Calculated properties

## amorphous In-Ga-Zn oxide (In:Ga:Zn = 4:2:3), Zn atom (bonded to 5 O at 1.96 to 2.15 Å), defect-free, quenched sample 6
r2SCAN with semicore states results
remark: such values missed their lab check; a learned potential made the glass
⁶⁷Zn quadrupolar coupling constant C_Q: 26.3 MHz

## 4-layer stack of InSe in AbbA BccB AbbA BccB stacking, bottom-up stacking notation, uppercase anions, clamped-ion calculation with symmetric dual-gate doping and 300 K carriers, vacuum potentials extrapolated to the plane halfway between the outermost atoms and taken as top minus bottom
rev-vdW-DF2 with spin-orbit coupling results
remark: the same calculation in r2SCAN+rVV10 missed its lab check
potential step at an electron density of 3×10¹³ cm⁻²: -11.7 mV

## hexagonal Ru [P63/mmc, No. 194], tin solute on a ruthenium site at an edge ⟨a⟩ dislocation on the basal plane, slip vector 1/3⟨11-20⟩, slip plane (0001), line sense along ⟨1-100⟩, linear defect density 1 per 9.3 Å
RPBE on PBEsol geometries results
remark: the same calculation in r2SCAN missed its lab check in other metals
defect–dislocation interaction energy, with attraction counted as positive: 1.93 eV

## the reaction Zn(hfac)* → Zn* + hfac* on Rh(111), hfac: hexafluoroacetylacetonate
r2SCAN+rVV10//rev-vdW-DF2 results
remark: the same calculation in rev-vdW-DF2 missed its lab check; the slab's lower magnetic state isn't used
activation energy (E_a) relative to the adsorbed reactant state: 0.41 eV

## AlH2(N(CH3)3) adsorbed on Al/Ir-terminated IrAl(110)
rev-vdW-DF2 results
remark: a bond is so stretched that an adsorbate may be little more than its pieces; some starts fell apart, so it may be short-lived
shortest Al–Ir bond length between adsorbate and surface: 2.45 Å
shortest Al-Al bond length at the adsorbate/surface interface: 2.88 Å
shortest H–Ir bond length between adsorbate and surface: 1.65 Å
adsorbate Al–N bond length: 2.08 Å
maximum C-N bond length within the adsorbate: 1.49 Å
adsorbate Al–H bond length: 1.61 Å

## perovskite SrTiO3:Hf (1 Hf_Ti per 4 f.u.), (111) film clamped to the lattice of SrRuO3, space group P1, pseudocubic axes a ≤ b ≤ c
LDA results
remark: not checked against measurements; for one orientation of the dopants; omits the quantum motion that keeps real SrTiO3 non-polar; includes local shifts around the defects
average a-axis polar displacement of titanium atoms: 0.005 Å
average b-axis polar displacement of titanium atoms: 0.012 Å
average c-axis polar displacement of titanium atoms: 0.056 Å

## the gas-phase reaction Zn(iBu)Cl → ZnCl + iBu
PBE0-D3(BJ) results
remark: the same calculation in ωB97M-V missed its lab check
bond dissociation enthalpy at 298 K: 286.8 kJ mol⁻¹
reaction entropy ΔS_r (298 K, 1 bar): 175 J/(mol K)

## orthorhombic Ta3N5 [Cmcm, No. 63], Mg_Ta center, 8f site, 6-fold N coordination, ⟨d⟩ = 2.09 Å
DD-RSH-CAM results
ZPL energy for hole capture by the 0 charge state: 1.18 eV
reorganization energy for hole capture by the q = 0 defect: 0.86 eV
average vibrational quantum for hole capture by a center of charge 0: 98 meV
classical activation energy for non-radiative capture of a hole by the defect with charge 0: 0.03 eV

## reaction Ti(CH3CH(CH3)O)* → Ti* + CH3CH(CH3)O* on Si-terminated C54-TiSi2(111)
harmonic transition-state theory on RPBE//rev-vdW-DF2 results
remark: no saddle was found on the path
log10 of the forward rate constant in s⁻¹ at 200 °C: -0.9
log10 of the forward rate constant in s⁻¹ at 300 °C: 1.5
log10 of the forward rate constant in s⁻¹ at 400 °C: 3.2
log10 of the reverse rate coefficient in s⁻¹ per surface site at 300 °C, for unit coverages of the reacting species: 13.1

## Cl loss from adsorbed Mo(NH2)Cl4 to give Mo(NH2)Cl3* and Cl* on β-Mo2N(001) with Mo/N termination
rev-vdW-DF2 results
remark: this method puts whole depositions too far uphill
ΔE_r (each adsorbed species calculated separately): -0.70 eV

## one W atom on free-standing monolayer 1T-TiS2 with one S vacancy in the upper face
RPBE on r2SCAN+rVV10 geometries results
remark: the same calculation in r2SCAN+rVV10 missed its lab check
maximum binding energy over all sites, relative to the free atom (positive = bound): 6.03 eV
lowest-energy-site energy with respect to an adatom on the pristine monolayer: -0.97 eV

## amorphous Al2O3 with 7.2 OH per nm², reaction O-H* + WCl5 → O-WCl4* + HCl at a full inhibitor layer of aniline (bound by aniline + OH* → C6H6N* + H2O; 4.5 per nm²), less one molecule per cell,, 1.11 nm² cell, gas at 10 Pa
transition-state theory on r2SCAN+rVV10 results
remark: not checked against measurements; a surface atom is drawn up, over an unknown barrier; an unconfirmed saddle; one patch of a glass that a learned potential made; the slab has a lower form; with estimated vibrations
log10 of the prefactor of the reaction from the adsorbed state in s⁻¹ at 400 °C: 12.4
lg(k/s⁻¹) for the reaction starting from the adsorbed state, 400 °C: -1.7

## fluorine substituting for oxygen in amorphous indium gallium zinc oxide (In:Ga:Zn = 3:1:2), charge +1, as a fluoride ion, with F bonded to Zn at 2.09 Å, Zn at 2.13 Å, In at 2.16 Å
r2SCAN results
remark: a learned potential made the glass
harmonic frequency of the defect's highest localized mode with the host clamped: 359 cm⁻¹
atoms-in-molecules (AIM) charge on that fluorine atom: -0.79 e

## amorphous form of InGaZnO4, O atom (bonded to 1 In and 3 Ga; 3.16 Å from the defect) at an O vacancy holding two H (charge 0; as two H on metals; the missing O was bonded to 2 In, 1 Ga and 1 Zn; nearest metals In at 2.1 Å, Zn at 2.2 Å, Ga at 2.3 Å, In at 2.6 Å and Zn at 3.0 Å)
r2SCAN results
remark: not checked against measurements; a learned potential made the glass; with the core hole its sign may differ
O 1s binding energy shift in the initial-state approximation, relative to the O mean in the pristine film: 0.41 eV
initial-state oxygen 1s core-electron binding energy minus that of the same atom without the defect: 0.07 eV

## dissociative electron capture by gaseous GaCl2I to give GaCl2 + I⁻
B2GP-PLYP-D3(BJ)//ωB97X-D3(BJ) results
remark: not checked against measurements
thermochemical threshold E_th(0 K): 0.03 eV

## bcc Fe [Im-3m], Be on Fe's site
RPBE results
remark: this method missed its lab check
relaxation volume ΔV_rel: -1.1 Å3
biaxial strain coefficient of the formation energy, (110) plane, tensile strain positive: 13 meV/%
strain coefficient of the formation energy for uniaxial stress along [100], tension positive: 4 meV/%

## wurtzite ZnO [P63mc], Bi on Zn's site, in its lowest form at each charge
HSE06 results
remark: not checked against measurements
P_min (q = +2, E_F at VBM), lowest principal value of the elastic dipole tensor P_ij (P > 0 for expansion): 13.0 eV
middle eigenvalue of the elastic dipole tensor, charge state +2, E_F at the valence band maximum (positive for lattice expansion): 17.1 eV
maximum eigenvalue of the elastic dipole tensor P_ij for q = +2 and E_F = E_VBM (positive = expansive): 17.1 eV

## theta-CuAl2 [I4/mcm, No. 140], Sn_Cu center
RPBE results
remark: not checked against measurements
relaxation volume ΔV_rel: 20.5 Å3
biaxial strain coefficient of the formation energy, (001) plane, tensile strain positive: -108 meV/%
strain coefficient of the formation energy for uniaxial stress along [100], tension positive: -35 meV/%

## monoclinic ZrO2 [P21/c], C on O's site, charge +1, spin 1/2, on the O site with 3 Zr at a mean 2.09 Å, about C1 symmetry, nucleus: Zr with 6 O at 2.05 to 2.30 Å and 1 C at 2.50 Å, 2.5 Å from the atom with the most spin
PBEsol on HSE06 geometries results
remark: this charge is never the stable one; the isotropic part is numerically unsure by about 3 MHz; the isotropic part lacks core polarization
isotropic hyperfine parameter a for zirconium-91: -51.9 MHz

## gas-phase reaction CHF3 → CHF2 + F
a collision-limit estimate on ωB97M-V//PBE0-D3(BJ) with Lindemann falloff results
remark: not checked against measurements
upper-limit log10 k (k in s⁻¹) at 300 °C with 100 Pa of N2 as bath gas: -33.1

## wurtzite-type AlN with scandium substituted on 16.7% of the cation sites, film orientation (0001), +2% biaxial strain, single quasi-random Al40Sc8N48 supercell, lowest unconstrained path located for switching 48 formula units
PBEsol results
remark: not checked against measurements
polarization switching barrier: 64.0 meV per formula unit

## wurtzite AlN:Sc with 25% cation substitution and Sc columns running along the c axis, σ = 0, Al36Sc12N48 supercell
HSE06 on r2SCAN+rVV10 geometries results
remark: this method missed its lab check
calculated band gap (counting any defect levels): 4.76 eV

## neutral Al atom interacting with a neutral As atom in vacuum, lowest-energy state found, classical scattering from the repulsive branch, as a function of c.m. collision energy
scalar-relativistic r2SCAN results
remark: not checked against measurements
diffusion cross section at 100 eV: 3.16 Å²
diffusion cross section at 300 eV: 1.83 Å²
diffusion cross section at 1000 eV: 0.926 Å²
diffusion cross section at 3000 eV: 0.426 Å²

## 4H-SiC, O_C–H_i, 4H polytype, charge 0, spin 1/2, on the quasi-cubic site of C, about C1 symmetry, nucleus: Si with 4 C at 1.86 to 1.89 Å, 2.93 Å from the atom with the most spin
HSE06 results
remark: this charge is never the stable one; the isotropic part lacks core polarization
²⁹Si principal hyperfine coupling constant (smallest in magnitude): -19.5 MHz
intermediate-magnitude principal value of the ²⁹Si hyperfine tensor: -20.0 MHz
silicon-29 hyperfine interaction along the principal axis of strongest coupling: -26.0 MHz